Computed values

crystal; space group; system; functional; remark; concentration of defects at which the phonon thermal conductivity at 300 K falls by 10% [cm^-3]
wurtzite ZnO; P63mc; Mn on Zn's site, neutral, 5 unpaired electrons, averaged over directions; PBEsol (partly with r2SCAN force constants) + T-matrix and Boltzmann transport; "the same calculation in r2SCAN missed its lab check; leaves out scattering by the defect's spin or reorientation"; 1.1e+20